Simulation summary

* BaAs2O6 (P-31m): r2SCAN+rVV10 total magnetic moment per atom 0.0 Bohr magnetons per atom
* Co2ErB2 (Fddd): DFT-PBE (remark: 4f moments left out) total magnetic moment per atom 0.0 Bohr magnetons per atom
* NbO(PO4) (P4/n): r2SCAN+U total magnetic moment per atom 0.0 Bohr magnetons per atom
* Rb5Co2O7 (Cmce): r2SCAN+U total magnetic moment per atom 0.0 Bohr magnetons per atom
* full-Heusler SnPd2Sc: DFT-PBE total magnetic moment per atom 0.0 Bohr magnetons per atom
* Hg2CsBr5 (Pmmn): r2SCAN+rVV10 total magnetic moment per atom 0.0 Bohr magnetons per atom
* TcYN3 (R3c): DFT (r2SCAN) total magnetic moment per atom 0.0 Bohr magnetons per atom
* CdAu (Fm-3m): DFT (r2SCAN) total magnetic moment per atom 0.0 Bohr magnetons per atom
* AlMo2Ti2C3 MAX phase: DFT (r2SCAN) total magnetic moment per atom 0.0 Bohr magnetons per atom
* Co6VTi2Ge3 (I4/mmm): DFT (r2SCAN) total magnetic moment per atom 0.6 Bohr magnetons per atom
* VTlCl3 (Pnma): r2SCAN+rVV10 total magnetic moment per atom 0.0 Bohr magnetons per atom
* NaSbO3 (C2/m): DFT (r2SCAN) total magnetic moment per atom 0.0 Bohr magnetons per atom